Calculated properties

With r2SCAN, we obtain for CaDy16HfSe8S19 (Cm) a volume of 27 Å³ per atom.
Calculations on monoclinic Cu$_{2}$Ta$_{3}$NbO$_{11}$ (Cc) with r²SCAN+U yield a volume of 12 Å³ per atom.